DFT results

At the PBEsol ΔSCF on r2SCAN+rVV10 geometries level, a Cl atom (in Cl2Hf; bonded to Hf; accepting an H bond from O) of the adsorbed product of the step O-H* + O-HfCl3* → (O)2HfCl2* + HCl (earlier: HfCl4 binds at O-H and loses Cl as HCl) on OH-terminated amorphous HfO2 (6.7 OH nm⁻²) (adsorbed at an areal density of 0.84/nm²) (remark: its lab check passed, but had no case like this; one small patch, and a learned potential made the glass; the product may have lower forms) shows a core-level Cl 2p3/2 binding energy (from the vacuum level of the adsorbate-free surface, calibrated to one measured line) of 203.04 eV.

At the PBEsol ΔSCF on r2SCAN+rVV10 geometries level, a Cl atom (bonded to Si of the surface) of reacted PCl3 (split into Cl2P (on Si) and Cl (on Si)) on OH/H-terminated Si(100)-(2×1) (one of each per dimer, all OH on the same side of the dimer row) (adsorbed at an areal density of 0.85/nm²) (remark: its lab check passed, but had no case like this; the surface is metastable, as it has a lower form; other products may be lower) shows a core-level Cl 2p3/2 binding energy (from the vacuum level of the adsorbate-free surface, calibrated to one measured line) of 203.83 eV.

At the HSE06 ΔSCF on r2SCAN+rVV10 geometries level, a Cl atom (in Cl2Ti; bonded to Ti, and to Zn of the surface) of the adsorbed product of the step TiCl3* → TiCl2* + Cl* (earlier: TiCl4 dissociates at its bond to Cl) on clean wurtzite ZnO(10-10) (adsorbed at an areal density of 0.75/nm²) (remark: its lab check passed, but had no case like this; the product may have lower forms) shows a core-level Cl 2p3/2 binding energy (from the vacuum level of the adsorbate-free surface, calibrated to one measured line) of 203.85 eV.

At the HSE06 ΔSCF on r2SCAN+rVV10 geometries level, a Cl atom (in ClH2Si; bonded to Si) of reacted SiH2Cl2 (split into ClH2Si (on O) and Cl (on Al)) on clean amorphous Al2O3 (adsorbed at an areal density of 0.90/nm²) (remark: its lab check passed, but had no case like this; one small patch, and a learned potential made the glass; other products may be lower) shows a core-level Cl 2p3/2 binding energy (from the vacuum level of the adsorbate-free surface, calibrated to one measured line) of 205.95 eV.